{"formula": "LaNi2Si3", "sg": "I4/mmm", "xc": "r²SCAN", "Re εr at 633 nm wavelength": 1.3, "optical dielectric constant (imaginary part, 633 nm)": 13}
{"formula": "Co5 Pt1", "sg": "Cmmm", "xc": "r²SCAN", "Re εr at 633 nm wavelength": -10, "optical dielectric constant (imaginary part, 633 nm)": 22}
{"formula": "Au6 Ba1 Sr2", "sg": "P6/mmm", "xc": "r²SCAN", "Re εr at 633 nm wavelength": -1.5, "optical dielectric constant (imaginary part, 633 nm)": 13}
{"formula": "Pt5 Sb2", "sg": "Cmcm", "xc": "r²SCAN", "Re εr at 633 nm wavelength": -3.4, "optical dielectric constant (imaginary part, 633 nm)": 23}
{"formula": "Na2MgPb", "sg": "P63/mmc", "xc": "r²SCAN", "Re εr at 633 nm wavelength": 8.6, "optical dielectric constant (imaginary part, 633 nm)": 27}
{"formula": "Zn5Ga7", "sg": "C2/m", "xc": "r²SCAN", "Re εr at 633 nm wavelength": -53, "optical dielectric constant (imaginary part, 633 nm)": 24}
{"formula": "Ag2 Hg1 S2 Sn1 Te2", "sg": "Fmm2", "xc": "r2SCAN+rVV10", "Re εr at 633 nm wavelength": 9.1, "optical dielectric constant (imaginary part, 633 nm)": 6.1}
{"formula": "Ni3Al15Ge4", "sg": "Im-3m", "xc": "r²SCAN", "Re εr at 633 nm wavelength": 1.5, "optical dielectric constant (imaginary part, 633 nm)": 43}
{"formula": "Hf2 Zn1 Zr1", "sg": "P4mm", "xc": "r²SCAN", "Re εr at 633 nm wavelength": -3.1, "optical dielectric constant (imaginary part, 633 nm)": 26}
{"formula": "Ir6 Mg5 Sn1", "sg": "Cmmm", "xc": "r²SCAN", "Re εr at 633 nm wavelength": -0.20, "optical dielectric constant (imaginary part, 633 nm)": 13}
{"formula": "Ag3 Mg4 Pd2", "sg": "P-3m1", "xc": "r²SCAN", "Re εr at 633 nm wavelength": -14, "optical dielectric constant (imaginary part, 633 nm)": 2.8}
{"formula": "B4 Re1 Y1", "sg": "Pbam", "xc": "r²SCAN", "Re εr at 633 nm wavelength": 8.4, "optical dielectric constant (imaginary part, 633 nm)": 15}
{"formula": "Mn1 Si1 Tb1", "sg": "Pnma", "xc": "r²SCAN", "Re εr at 633 nm wavelength": 4.1, "optical dielectric constant (imaginary part, 633 nm)": 14}
{"formula": "La2PdAu3Zn4", "sg": "P-4m2", "xc": "r²SCAN", "Re εr at 633 nm wavelength": -8.0, "optical dielectric constant (imaginary part, 633 nm)": 11}
{"formula": "Ir1 La4 S3", "sg": "Cmmm", "xc": "r2SCAN+rVV10", "Re εr at 633 nm wavelength": 2.6, "optical dielectric constant (imaginary part, 633 nm)": 4.5}
{"formula": "CrMnIrGe", "sg": "F-43m", "xc": "r²SCAN", "Re εr at 633 nm wavelength": 12, "optical dielectric constant (imaginary part, 633 nm)": 19}
{"formula": "Ag1 Au2 Ga1 Te4", "sg": "I-42m", "xc": "r2SCAN+rVV10", "Re εr at 633 nm wavelength": 2.4, "optical dielectric constant (imaginary part, 633 nm)": 2.3}
{"formula": "Ga3 Ir4 Mg1", "sg": "P4/mmm", "xc": "r²SCAN", "Re εr at 633 nm wavelength": 3.2, "optical dielectric constant (imaginary part, 633 nm)": 15}
{"formula": "Co4 Cu1", "sg": "I4/m", "xc": "r²SCAN", "Re εr at 633 nm wavelength": -7.9, "optical dielectric constant (imaginary part, 633 nm)": 18}
{"formula": "CaMg6Cu6", "sg": "Immm", "xc": "r²SCAN", "Re εr at 633 nm wavelength": -17, "optical dielectric constant (imaginary part, 633 nm)": 6.5}
{"formula": "As4 Hf3 Ti1", "sg": "P3m1", "xc": "r²SCAN", "Re εr at 633 nm wavelength": -2.1, "optical dielectric constant (imaginary part, 633 nm)": 17}
{"formula": "Ru1 Ti2 Zr1", "sg": "Immm", "xc": "r²SCAN", "Re εr at 633 nm wavelength": 1.5, "optical dielectric constant (imaginary part, 633 nm)": 28}
{"formula": "Ir1 Pd2 Sc8", "sg": "C2/m", "xc": "r²SCAN", "Re εr at 633 nm wavelength": 1.1, "optical dielectric constant (imaginary part, 633 nm)": 16}
{"formula": "Cr8 Ta3 Ti1", "sg": "P3m1", "xc": "r²SCAN", "Re εr at 633 nm wavelength": 8.9, "optical dielectric constant (imaginary part, 633 nm)": 39}